Computed values

[r2SCAN+rVV10] InGa₂As₃ (space group Cc, #9): single-axis rms displacement u_rms (In, 298 K) = 0.102 angstrom, single-axis rms displacement u_rms (Ga, 298 K) = 0.096 angstrom, single-axis rms displacement u_rms (As, 298 K) = 0.090 angstrom
[r2SCAN] rhombohedral perovskite lanthanum aluminate, O-site N complexed with La-site Ca (remark: the host may rearrange around Ca_La–N_O(0)): metastable trap level E_t − E_v (0/-) = 0.87 eV
[r2SCAN] B19 TiPd (space group Pmma, #51), Ti 2p core level, reference: titanium, in space group 194: core-electron binding energy shift (ΔCEBE) = -0.02 eV, final-state contribution to the core-level shift = -0.25 eV
[r2SCAN] TiCoSi (space group Pnma, #62): magnon stiffness constant D = 332 meV Å², A_ex = 2.9 pJ/m